{"formula": "InGaZnO₄ (amorphous, quench rate = 270 K/ps)", "case": "O atom (bonded to 1 In, 1 Ga and 2 Zn; 2.76 Å from the defect) at an O vacancy (charge +2; the missing O was bonded to 1 In and 2 Ga; nearest metals Ga at 2.1 Å, In at 2.2 Å, Ga at 2.4 Å, Zn at 3.0 Å and Ga at 3.0 Å)", "xc": "HSE06 on r2SCAN geometries", "remark": "such values missed their lab check; a learned potential made the glass; includes a lasting rearrangement of the glass", "¹⁷O quadrupole coupling constant (C_Q) [MHz]": -3.74}